Q: What does r²SCAN give for an O atom (bonded to 2 In and 1 Ga; 3.87 Å from the defect) at interstitial H (charge -1; as H on metal; nearest metals In at 1.7 Å, Ga at 3.1 Å, Ga at 3.5 Å, Zn at 3.7 Å and Ga at 3.7 Å) in low-density amorphous InGaZnO4 (5.24 g/cm³) (remark: not checked against measurements; a learned potential made the glass; usually not the lowest form at this charge; without the cell's charged background, about 0.2 eV higher per unit of positive charge; with the core hole its sign may differ)?
A: The initial-state ΔBE(O 1s) vs. the O mean in the defect-free film is -0.44 eV and the ΔE_B(O 1s, initial state) with respect to the same site in the defect-free cell is 0.24 eV.

Task: estimate the a mean-field microkinetic model on optB88-vdW//rev-vdW-DF2 (worse than guessing on published processes) result for three-step thermal Rh ALD on Rh(111) with (ethylcyclopentadienyl)(1,5-cyclooctadiene)rhodium(I) first, HI second and H2 last (doses: 10 Pa for 2 s then 100 Pa for 10 s then 100 Pa for 10 s, with 5 s purges, cod: 1,5-cyclooctadiene) (remark: this model missed its lab check; the model has no sink for the precursor's carbon, so any that stays limits growth; self-limited growth).
Answer: net growth per cycle (GPC) of Rh at 400 °C 1.2 atoms/nm²